Simulation summary

beta-Ga2O3, Ce replacing Ga (CeGa), octahedral Ga site, charge +1 by DFT (r2SCAN) -> distance of the cerium atom from its nominal lattice position 0.18 Å